Relaxed structures from a DFT study of CF2CCHC(CF2)O adsorbed on Al/Cu-terminated θ-CuAl2(101)

They can include metastable forms and reference structures, such as a clean host or a free molecule. Learned potentials proposed many of the starting structures, and made any amorphous part.

A slab (Al64C5Cu32F4HO), relaxed in rev-vdW-DF2 with the first 40 atoms held:
107
Lattice="14.366 0 0 -5.9777 13.0633 0 0 0 22.5" pbc="T T F"
Al 4.841 0.175 6
Al 9.481 1.808 6
Al -0.245 3.441 6
Al 4.395 5.074 6
Al 9.035 6.707 6
Al -0.691 8.339 6
Al 3.949 9.972 6
Al 8.589 11.605 6
Cu 0.677 1.055 6.348
Cu 5.317 2.688 6.348
Cu 9.958 4.321 6.348
Cu 0.232 5.954 6.348
Cu 4.872 7.587 6.348
Cu 9.512 9.22 6.348
Cu -0.214 10.852 6.348
Cu 4.426 12.485 6.348
Al 12.49 0.901 6.696
Al 2.764 2.534 6.696
Al 7.404 4.167 6.696
Al -2.322 5.8 6.696
Al 2.318 7.433 6.696
Al 6.958 9.066 6.696
Al -2.768 10.699 6.696
Al 1.872 12.332 6.696
Al 7.045 1.556 7.896
Al 11.685 3.189 7.896
Al 1.959 4.822 7.896
Al 6.599 6.455 7.896
Al -3.127 8.088 7.896
Al 1.513 9.721 7.896
Al 6.153 11.353 7.896
Al -3.573 12.986 7.896
Cu 4.492 1.402 8.244
Cu 9.132 3.035 8.244
Cu -0.594 4.668 8.244
Cu 4.046 6.301 8.244
Cu 8.686 7.934 8.244
Cu -1.04 9.567 8.244
Cu 3.6 11.2 8.244
Cu 8.24 12.833 8.244
Al 10.022 0.643 8.595
Al 0.284 2.27 8.572
Al 4.93 3.923 8.604
Al 9.553 5.556 8.582
Al -0.089 7.175 8.635
Al 4.511 8.82 8.594
Al 9.159 10.445 8.58
Al -0.584 12.079 8.586
Al 2.732 2.457 9.71
Al -2.362 5.749 9.746
Al 6.946 9.061 9.705
Al 12.462 0.851 9.768
Al 7.375 4.127 9.786
Al 2.369 7.41 9.819
Al -2.781 10.649 9.764
Al 1.849 12.284 9.757
Cu 3.63 0.089 10.145
Cu -1.477 3.354 10.146
Cu -1.915 8.259 10.135
Cu 7.393 11.545 10.124
Cu 8.258 1.739 10.152
Cu 3.177 5.022 10.207
Cu 7.798 6.656 10.194
Cu 2.781 9.892 10.209
Al 5.717 1.522 10.491
Al 10.354 3.126 10.508
Al 0.587 4.735 10.494
Al 5.249 6.521 10.502
Al 9.879 8.08 10.521
Al 0.142 9.768 10.47
Al 4.83 11.338 10.519
Al -4.889 12.936 10.501
Al 9.543 5.466 11.539
Al 4.865 3.832 11.604
Al 9.949 0.586 11.665
Al 0.193 2.154 11.656
Al -0.313 7.113 11.667
Al 9.047 10.384 11.694
Al -0.677 12.049 11.685
Cu 2.306 3.515 11.937
Al 4.443 8.808 11.863
Cu 7.416 0.352 12.034
Cu 12.051 1.988 12.047
Cu -2.783 6.878 12.018
Cu 1.709 8.558 11.979
Cu 6.551 10.223 11.987
Cu -3.192 11.759 12.038
Cu 6.981 5.234 12.087
Al 2.091 6.074 12.281
Al 7.036 7.892 12.296
Al -2.781 9.373 12.348
Al 1.842 11.049 12.342
Al 2.751 1.178 12.359
Al 7.348 2.822 12.364
Al 12.035 4.495 12.353
Al 6.523 12.678 12.369
O 4.061 8.177 13.507
C 6.662 6.688 13.878
C 4.159 6.948 14.036
C 2.825 6.297 14.226
C 5.314 6.257 14.255
F 8.972 6.588 14.447
C 7.692 6.26 14.643
H 5.209 5.309 14.789
F 2.92 5.102 14.914
F 1.968 7.102 14.963
F 7.602 5.515 15.737

A slab (Al64C5Cu32F4HO), relaxed in rev-vdW-DF2 with the first 40 atoms held:
107
Lattice="14.366 0 0 -5.9777 13.0633 0 0 0 22.5" pbc="T T F"
Al 4.841 0.175 6
Al 9.481 1.808 6
Al -0.245 3.441 6
Al 4.395 5.074 6
Al 9.035 6.707 6
Al -0.691 8.339 6
Al 3.949 9.972 6
Al 8.589 11.605 6
Cu 0.677 1.055 6.348
Cu 5.317 2.688 6.348
Cu 9.958 4.321 6.348
Cu 0.232 5.954 6.348
Cu 4.872 7.587 6.348
Cu 9.512 9.22 6.348
Cu -0.214 10.852 6.348
Cu 4.426 12.485 6.348
Al 12.49 0.901 6.696
Al 2.764 2.534 6.696
Al 7.404 4.167 6.696
Al -2.322 5.8 6.696
Al 2.318 7.433 6.696
Al 6.958 9.066 6.696
Al -2.768 10.699 6.696
Al 1.872 12.332 6.696
Al 7.045 1.556 7.896
Al 11.685 3.189 7.896
Al 1.959 4.822 7.896
Al 6.599 6.455 7.896
Al -3.127 8.088 7.896
Al 1.513 9.721 7.896
Al 6.153 11.353 7.896
Al -3.573 12.986 7.896
Cu 4.492 1.402 8.244
Cu 9.132 3.035 8.244
Cu -0.594 4.668 8.244
Cu 4.046 6.301 8.244
Cu 8.686 7.934 8.244
Cu -1.04 9.567 8.244
Cu 3.6 11.2 8.244
Cu 8.24 12.833 8.244
Al 10.04 0.642 8.589
Al 0.312 2.274 8.585
Al 4.956 3.906 8.597
Al 9.568 5.538 8.595
Al -0.153 7.172 8.566
Al 4.499 8.809 8.603
Al 9.109 10.462 8.576
Al -0.556 12.071 8.626
Al 12.437 0.892 9.737
Al 2.293 7.363 9.713
Al -2.802 10.652 9.742
Al 2.743 2.486 9.763
Al 7.39 4.109 9.766
Al -2.339 5.764 9.754
Al 6.947 9.004 9.779
Al 1.878 12.299 9.767
Cu 3.609 0.099 10.134
Cu 8.312 1.724 10.132
Cu -1.433 3.376 10.133
Cu 3.182 4.986 10.147
Cu 7.817 6.617 10.144
Cu -1.916 8.255 10.144
Cu 2.751 9.912 10.201
Cu 7.317 11.574 10.207
Al 10.392 3.276 10.441
Al 5.675 1.609 10.459
Al 0.641 4.77 10.506
Al 5.285 6.394 10.491
Al 9.917 8.014 10.497
Al 0.15 9.629 10.49
Al -4.928 12.982 10.513
Al 4.848 11.253 10.617
Al 9.146 10.364 11.487
Al 4.435 8.673 11.624
Al 0.205 2.232 11.725
Al 4.851 3.875 11.7
Al 9.501 5.503 11.695
Al -0.252 7.056 11.662
Al -0.738 12.043 11.667
Cu 7.276 0.43 11.939
Cu 1.859 8.422 11.941
Al 9.855 1.033 12.006
Cu 12.047 2.102 12.023
Cu 2.334 3.593 12.041
Cu 6.987 5.214 12.036
Cu -2.761 6.899 12.045
Cu -3.202 11.781 12.017
Cu 6.674 10.049 12.073
Al 1.66 11.009 12.222
Al -2.764 9.395 12.349
O 4.358 12.281 12.283
Al 6.931 12.92 12.312
Al 2.779 1.214 12.352
Al 7.404 2.859 12.352
Al 12.109 4.549 12.362
Al 2.302 6.079 12.359
Al 6.922 7.659 12.384
C 4.193 11.644 13.526
C 2.778 11.349 13.917
C 6.636 11.66 13.862
C 5.278 11.314 14.254
F 8.908 11.619 14.543
F 2.262 12.468 14.613
C 7.633 11.281 14.695
F 2.767 10.326 14.853
H 5.096 10.783 15.192
F 7.504 10.546 15.793

A slab (Al64C5Cu32F4HO), relaxed in rev-vdW-DF2 with the first 40 atoms held:
107
Lattice="14.366 0 0 -5.9777 13.0633 0 0 0 22.5" pbc="T T F"
Al 4.841 0.175 6
Al 9.481 1.808 6
Al -0.245 3.441 6
Al 4.395 5.074 6
Al 9.035 6.707 6
Al -0.691 8.339 6
Al 3.949 9.972 6
Al 8.589 11.605 6
Cu 0.677 1.055 6.348
Cu 5.317 2.688 6.348
Cu 9.958 4.321 6.348
Cu 0.232 5.954 6.348
Cu 4.872 7.587 6.348
Cu 9.512 9.22 6.348
Cu -0.214 10.852 6.348
Cu 4.426 12.485 6.348
Al 12.49 0.901 6.696
Al 2.764 2.534 6.696
Al 7.404 4.167 6.696
Al -2.322 5.8 6.696
Al 2.318 7.433 6.696
Al 6.958 9.066 6.696
Al -2.768 10.699 6.696
Al 1.872 12.332 6.696
Al 7.045 1.556 7.896
Al 11.685 3.189 7.896
Al 1.959 4.822 7.896
Al 6.599 6.455 7.896
Al -3.127 8.088 7.896
Al 1.513 9.721 7.896
Al 6.153 11.353 7.896
Al -3.573 12.986 7.896
Cu 4.492 1.402 8.244
Cu 9.132 3.035 8.244
Cu -0.594 4.668 8.244
Cu 4.046 6.301 8.244
Cu 8.686 7.934 8.244
Cu -1.04 9.567 8.244
Cu 3.6 11.2 8.244
Cu 8.24 12.833 8.244
Al 10.039 0.639 8.619
Al 0.314 2.282 8.587
Al 4.94 3.914 8.583
Al 9.57 5.539 8.594
Al -0.167 7.183 8.595
Al 4.517 8.795 8.629
Al 9.138 10.46 8.577
Al -0.561 12.086 8.574
Al 12.486 0.88 9.739
Al -2.34 5.719 9.74
Al 2.279 7.382 9.75
Al -2.772 10.679 9.726
Al 2.747 2.492 9.768
Al 7.375 4.113 9.759
Al 6.967 9.02 9.811
Al 1.846 12.278 9.771
Cu 3.649 0.121 10.122
Cu 3.175 4.993 10.143
Cu 2.726 9.887 10.145
Cu 8.276 1.731 10.152
Cu -1.445 3.352 10.152
Cu 7.828 6.633 10.179
Cu -1.933 8.292 10.209
Cu 7.367 11.56 10.171
Al 5.727 1.537 10.515
Al 10.377 3.14 10.5
Al 0.623 4.795 10.52
Al 5.277 6.399 10.502
Al 9.848 8.111 10.538
Al 0.177 9.704 10.518
Al 4.775 11.379 10.486
Al -4.898 13.01 10.504
Al 4.396 8.656 11.631
Al 9.074 10.515 11.622
Al 9.969 0.611 11.713
Al 0.228 2.225 11.704
Al 4.863 3.843 11.665
Al 9.499 5.443 11.662
Al -0.218 7.118 11.658
Al -0.638 12.033 11.655
Cu 6.345 10.118 11.945
Cu 7.442 0.358 12.046
Cu 12.08 1.97 12.043
Cu 2.342 3.622 12.04
Cu 6.958 5.244 12.025
Cu -2.751 6.819 11.965
Cu 1.877 8.514 12.034
Cu -3.125 11.801 11.954
Al 2.785 1.23 12.348
Al 2.334 6.133 12.347
Al 7.413 2.866 12.354
Al 12.031 4.457 12.367
Al 7.098 7.757 12.417
Al -2.97 9.371 12.428
Al 1.871 11.018 12.354
Al 6.599 12.678 12.353
C 7.02 11.2 13.738
O 8.098 8.318 13.818
C 8.421 10.709 13.891
C 8.839 9.379 14.046
H -5.21 11.459 14.204
C -4.056 9.112 14.267
C 6.086 10.802 14.63
F 4.821 11.213 14.627
F 10.494 7.873 14.835
F -3.527 10.043 15.157
F 6.268 9.973 15.643

A slab (Al64C5Cu32F4HO), relaxed in rev-vdW-DF2 with the first 40 atoms held:
107
Lattice="14.366 0 0 -5.9777 13.0633 0 0 0 22.5" pbc="T T F"
Al 4.841 0.175 6
Al 9.481 1.808 6
Al -0.245 3.441 6
Al 4.395 5.074 6
Al 9.035 6.707 6
Al -0.691 8.339 6
Al 3.949 9.972 6
Al 8.589 11.605 6
Cu 0.677 1.055 6.348
Cu 5.317 2.688 6.348
Cu 9.958 4.321 6.348
Cu 0.232 5.954 6.348
Cu 4.872 7.587 6.348
Cu 9.512 9.22 6.348
Cu -0.214 10.852 6.348
Cu 4.426 12.485 6.348
Al 12.49 0.901 6.696
Al 2.764 2.534 6.696
Al 7.404 4.167 6.696
Al -2.322 5.8 6.696
Al 2.318 7.433 6.696
Al 6.958 9.066 6.696
Al -2.768 10.699 6.696
Al 1.872 12.332 6.696
Al 7.045 1.556 7.896
Al 11.685 3.189 7.896
Al 1.959 4.822 7.896
Al 6.599 6.455 7.896
Al -3.127 8.088 7.896
Al 1.513 9.721 7.896
Al 6.153 11.353 7.896
Al -3.573 12.986 7.896
Cu 4.492 1.402 8.244
Cu 9.132 3.035 8.244
Cu -0.594 4.668 8.244
Cu 4.046 6.301 8.244
Cu 8.686 7.934 8.244
Cu -1.04 9.567 8.244
Cu 3.6 11.2 8.244
Cu 8.24 12.833 8.244
Al 10.023 0.65 8.592
Al 0.343 2.273 8.649
Al 4.96 3.924 8.584
Al 9.591 5.553 8.58
Al -0.149 7.172 8.601
Al 4.502 8.81 8.587
Al 9.154 10.445 8.597
Al -0.638 12.087 8.582
Al 7.396 4.138 9.725
Al 1.838 12.254 9.691
Al 12.457 0.85 9.754
Al 2.791 2.513 9.801
Al -2.345 5.753 9.771
Al 2.3 7.385 9.759
Al 6.941 9.007 9.774
Al -2.788 10.669 9.804
Cu -1.463 3.36 10.148
Cu -1.922 8.271 10.146
Cu 2.738 9.89 10.141
Cu 7.38 11.524 10.149
Cu 3.617 0.152 10.234
Cu 8.286 1.751 10.193
Cu 3.214 4.989 10.193
Cu 7.822 6.625 10.152
Al 5.755 1.532 10.419
Al 0.545 4.944 10.438
Al 10.356 3.179 10.511
Al 5.263 6.432 10.511
Al 9.909 8.04 10.513
Al 0.185 9.674 10.499
Al 4.825 11.316 10.521
Al -4.888 12.957 10.527
Al 9.989 0.579 11.645
Al 9.086 10.37 11.627
Al -0.607 12.005 11.561
Al 0.161 2.19 11.694
Al 9.463 5.459 11.696
Al -0.262 7.188 11.732
Al 4.42 8.753 11.664
Al 4.81 3.778 11.781
Cu 7.484 0.254 11.928
Cu 2.043 3.758 11.942
Cu 12.041 1.984 12.039
Cu 6.93 5.224 11.996
Cu -2.769 6.858 12.048
Cu 1.887 8.519 12.028
Cu 6.548 10.138 12.036
Cu -3.123 11.766 12.107
Al 7.368 2.846 12.346
Al 6.539 12.662 12.341
Al 2.726 1.433 12.418
Al 12.016 4.476 12.357
Al 2.283 6.163 12.364
Al 6.925 7.731 12.369
Al -2.788 9.339 12.37
Al 1.876 10.975 12.356
O 4.272 2.43 13.087
C 5.045 1.637 13.909
C 3.103 0.209 13.959
C 6.43 2.158 14.133
C 4.489 0.483 14.362
F -4.971 12.289 14.526
C -3.659 12.464 14.697
F 7.16 1.226 14.853
F 6.344 3.29 14.96
H -0.925 12.896 15.033
F -3.273 11.788 15.775
